Calculated properties

* a-SiO2 slab with 4.1 surface OH per nm², Mo(CO)6 adsorbed on a full inhibitor layer of benzotriazole (bound by benzotriazole + OH* → C6H4N3* + H2O; 2.1 per nm²), 1.45 nm² cell: transition-state theory on HSE06-D3(BJ)//r2SCAN+rVV10 (remark: not checked against measurements; one patch of a glass that a learned potential made; the slab has a lower form; with estimated vibrations) Arrhenius desorption activation energy of the intact molecule at 250 °C 0.66 eV, log10 of the rate coefficient for molecular desorption in s⁻¹ at 150 °C 8.5, log10 of the rate coefficient for molecular desorption in s⁻¹ at 250 °C 10.0, log10 of the rate coefficient for molecular desorption in s⁻¹ at 350 °C 11.1